Calculated properties

Formula  Space group  Theory  Result
Hf3Zr  Pm-3m  DFT (r2SCAN)  lowest optical phonon at the zone centre (negative if imaginary) 90.75 cm⁻¹; electron-phonon coupling constant λ 1.036; electrons' mean free path at 300 K 2.283 nm
cubic LiIr₂  Fd3̄m, #227  rMS-RPBEl  density of states within about 0.2 eV of the Fermi level 1.600 states/eV per atom
cubic V₃RuN  Pm3̄m, #221  DFT (r2SCAN)  volume 11.8 Å³/atom
hexagonal TiCoSi  P6₃mc, #186  HSEsol  density of states within about 0.2 eV of the Fermi level 0.506 states/eV per atom